Simulation summary

At the r2SCAN+rVV10 level, the band of the O-H stretch of hydrogen-bonded OH bonded to Ga and In (one mode per cell) on OH-terminated amorphous InGaZnO4 (6.9 OH nm⁻²) (1.2 nm² per periodic cell) (remark: such values missed their lab check in r2SCAN+rVV10; one small patch, and a learned potential made the glass; rough for a hydrogen-bonded group) shows a ν_anh (Morse estimate) of 3110 1/cm. According to r2SCAN+rVV10, the band of the antisymmetric N-H stretch of weakly hydrogen-bonded NH2 bonded to Si (7 modes per cell) at the reacting site before the step N-H* + MoCl5 → N-MoCl4* + HCl on β-Si3N4(0001) with 6.0 NH2 and 6.0 NH per nm² (1.5 nm² cell) (remark: such values missed their lab check in r2SCAN+rVV10; rough for a hydrogen-bonded group) has a ν_anh (Morse estimate) of 3441 1/cm. At the r2SCAN+rVV10 level, the band of the O-H stretch of weakly hydrogen-bonded OH bonded to Si (2 modes per cell) at the reacting site before the step O-H* + O-HfCl3* → (O)2HfCl2* + HCl (earlier: HfCl4 binds at O-H and loses Cl as HCl) on amorphous SiO2 with 4.1 OH per nm² (1.5 nm² cell) (remark: such values missed their lab check in r2SCAN+rVV10; one small patch, and a learned potential made the glass; rough for a hydrogen-bonded group) shows a ν_anh (Morse estimate) of 3528 1/cm. According to r2SCAN+rVV10, the band of the antisymmetric N-H stretch of weakly hydrogen-bonded NH2 bonded to Al (6 modes per cell) on NH2/H-terminated AlN(10-10) (one NH2 on each surface Al, one H on each surface N) (0.9 nm² per periodic cell) (remark: rough for a hydrogen-bonded group) has a ν_anh (Morse estimate) of 3393 1/cm.